Calculated properties

With r2SCAN+rVV10, we obtain for the band of the rock of CH3 bonded to N (mixed with the antisymmetric N-C stretch of CH3 bonded to N; the 4th highest in wavenumber of 4 such; 4 modes per cell) at the reacting site after the step O-H* + SiMe2(NMe2)2 → O-SiMe(NMe2)2* + CH4 on amorphous SiO2 with 4.1 OH per nm² (1.5 nm² cell) (remark: such values missed their lab check in r2SCAN+rVV10; one small patch, and a learned potential made the glass; the product may have lower forms) a harmonic vibrational frequency (intensity-weighted average) of 1086 cm⁻¹ and a harmonic wavenumber after deuteration (H → D) of 840 cm⁻¹.